[r²SCAN+rVV10] triclinic Nb₄Ru₅Ir (P1̄, triclinic), neutral iridium antisite on the niobium site (12-fold site), 30-atom simulation cell: density of electronic states g(E) within roughly 0.4 eV on either side of the Fermi level = 0.647 states/eV per atom